DFT results

compound  symmetry  theory  E<sub>f</sub> [eV/atom]
hexagonal intermetallic Mg<sub>4</sub>IrPtIn<sub>2</sub>  P-6m2  DFT-r2SCAN  -0.5
tetragonal GeBiO<sub>2</sub>I  I4mm  DFT-PBEsol  -1.1